LiCr5Se8 (C2/m) was studied in r2SCAN meta-GGA, where its energy of formation equals -0.85 eV per atom. Within r2SCAN meta-GGA, V4Mo2Ge3C3 (P-6m2) is found to have a volume of 12.1 Å³ per atom. Y3Sc3RuPd2 (P-62m) was studied in DFT (PBE), where its computed band gap equals 0.00 eV. RbMgP (P4/nmm) was studied in DFT (PBE), where its volume equals 27.4 Å³ per atom.